When the (10-10) face of PtCu₂ (P-3m1) (4.6-Å-thick slab) is calculated with DFT (PBEsol), the specific surface energy is 2.0 J m-2. When the (11-20) face of CoNi₂InSb (P-6m2) (4.1-Å-thick slab) is calculated with optB88-vdW, the specific surface energy is 1.2 J m-2. When the (110) face of Zr₄VN₄ (I4/m) (9.8-Å-thick slab) is calculated with MS-PBEl (remark: doubtful: it includes the strain energy of another functional's geometry), the specific surface energy is 2.5 J m-2. When the (110) surface of TiVWMn (F-43m) (10.6 Å film) is calculated with MACE-MPA-0 (machine-learned potential), the specific surface energy is 2.3 J m-2. When the (11-20) face of Rh₃Cu (R-3m) (5.3-Å-thick slab) is calculated with BEEF-vdW (remark: doubtful: it includes the strain energy of another functional's geometry), the specific surface energy is 2.3 J m-2. When the (10-10) face of MoPd₅ (P-62m) (4.1-Å-thick slab) is calculated with EAM (force field), the specific surface energy is 1.7 J m-2. When the (010) surface of In2GaSb3 (Imm2) (20.3 Å film) is calculated with r2SCAN meta-GGA, the specific surface energy is 0.5 J m-2. When the (010) surface of Ga4AlP3Sb2 (Cm) (6.1 Å film) is calculated with r2SCAN meta-GGA, the specific surface energy is 0.7 J m-2. We ran MACE-MPA-0 (machine-learned potential) on the (010) face of CoNiAs (Pnma) (5.2-Å-thick slab) and found that its specific surface energy is 1.4 J m-2. We ran rev-vdW-DF2 on the (001) surface of IrPTe (Pbca) (12.2 Å film) (remark: doubtful: it includes the strain energy of another functional's geometry) and found that its specific surface energy is 0.9 J m-2. When the (10-11) surface of PtAg (R-3m) (9.6 Å film) is calculated with MS-PBEl (remark: doubtful: it includes the strain energy of another functional's geometry), the specific surface energy is 1.3 J m-2. We ran r2SCAN meta-GGA on the (10-10) face of MgScPt (P-62m) (6.1-Å-thick slab) and found that its specific surface energy is 1.4 J m-2. When the (010) face of CdBiS₂Cl (C2/m) (7.9-Å-thick slab) is calculated with r2SCAN+D3(BJ), the specific surface energy is 0.5 J m-2. We ran r2SCAN+SOC on the (11-20) face of Sc₂AuGa₃ (P3m1) (4.3-Å-thick slab) (remark: doubtful: it includes the strain energy of another functional's geometry) and found that its specific surface energy is 1.4 J m-2. When the (10-11) face of RhCo₄ (R-3m) (4.4-Å-thick slab) is calculated with optB88-vdW (remark: doubtful: it includes the strain energy of another functional's geometry), the specific surface energy is 2.8 J m-2. We ran HSE06 hybrid DFT on the (11-20) face of Sr₃SSe₂ (P-3m1) (6.5-Å-thick slab) and found that its specific surface energy is 0.8 J m-2. We ran HSE06 hybrid DFT on the (11-20) face of PdAg₅Sn₂ (P3m1) (4.6-Å-thick slab) (remark: doubtful: it includes the strain energy of another functional's geometry) and found that its specific surface energy is 0.6 J m-2. When the (10-10) face of HfTaGaC (P-3m1) (13.7-Å-thick slab) is calculated with HSE12s (remark: doubtful: it includes the strain energy of another functional's geometry), the specific surface energy is 2.9 J m-2. We ran HSE06 hybrid DFT on the (0001) surface of RhCu3Ga3 (P63/m) (10.3 Å film) (remark: doubtful: it includes the strain energy of another functional's geometry) and found that its specific surface energy is 1.0 J m-2. We ran DFT (PBEsol) on the (110) face of Ba₂FeBiO₆ (Fm-3m) (8.7-Å-thick slab) (remark: not the ground state) and found that its specific surface energy is 0.8 J m-2. When the (101) face of RhPd₅ (P4/mmm) (10.6-Å-thick slab) is calculated with SevenNet-0 (machine-learned potential), the specific surface energy is 1.4 J m-2. When the (100) surface of CaHf2Ir2 (I4/mmm) (6.6 Å film) is calculated with r2SCAN meta-GGA, the specific surface energy is 1.7 J m-2. We ran HSE06 hybrid DFT on the (11-20) face of InTeS₂ (R-3m) (3.8-Å-thick slab) (remark: doubtful: it includes the strain energy of another functional's geometry) and found that its specific surface energy is 0.1 J m-2. We ran r2SCAN meta-GGA on the (010) surface of Cu2SiS2Se (Imm2) (16.5 Å film) and found that its specific surface energy is 0.4 J m-2. We ran r2SCAN meta-GGA on the (11-20) face of RuCo₂PtAl₄ (R-3m) (4.1-Å-thick slab) (remark: doubtful) and found that its specific surface energy is 2.0 J m-2. When the (100) surface of Ni4Zn3Ge (I4/mmm) (5.7 Å film) is calculated with HSE06 hybrid DFT (remark: doubtful: it includes the strain energy of another functional's geometry), the specific surface energy is 1.4 J m-2. We ran HSE06 hybrid DFT on the (010) face of CaZr₅N₆ (C2/m) (14.6-Å-thick slab) (remark: doubtful: it includes the strain energy of another functional's geometry) and found that its specific surface energy is 3.2 J m-2. When the (110) face of NbW (P4/nmm) (11.2-Å-thick slab) is calculated with r2SCAN meta-GGA, the specific surface energy is 3.6 J m-2. When the (010) face of ordered ZnGa₁.₅Al₁.₅ (Immm) (9.9-Å-thick slab) is calculated with r2SCAN meta-GGA, the specific surface energy is 0.8 J m-2. When the (110) face of Nb₅Mo (P4/mmm) (6.9-Å-thick slab) is calculated with DFT (PBEsol), the specific surface energy is 2.5 J m-2. We ran r2SCAN+D3(BJ)-ATM on the (100) face of Li₂BaGeO₄ (I-42m) (10.8-Å-thick slab) (remark: doubtful: it includes the strain energy of another functional's geometry) and found that its specific surface energy is 1.0 J m-2. We ran DFT (PBEsol) on the (100) surface of NbCu2 (I4/mmm) (8.1 Å film) and found that its specific surface energy is 2.3 J m-2.